First-principles data

Task: estimate the r²SCAN result for Si₃₁Bi (space group #217).
Answer: density 2.72 g/cm^3, energy above the convex hull of competing phases 54 meV/atom, energy of cohesion 4.54 eV atom⁻¹ and N(E_F) 0.15 per eV per atom

Q: What does r2SCAN+D4 give for YGeBr (space group #164)?
A: The density is 5.00 g/cm^3 and the N(E_F) is 0.27 per eV per atom.

Task: estimate the r2SCAN+rVV10 result for Sc₃GaO (space group #221).
Answer: density 4.53 g/cm^3, energy above the convex hull of competing phases -36 meV/atom, energy of cohesion 5.38 eV atom⁻¹ and N(E_F) 0.57 per eV per atom

Q: What does r2SCAN+rVV10 give for Au₂HfAl (space group #225)?
A: The density is 14.17 g/cm^3, the energy above the convex hull of competing phases is 48 meV/atom, the energy of cohesion is 5.04 eV atom⁻¹ and the N(E_F) is 0.26 per eV per atom.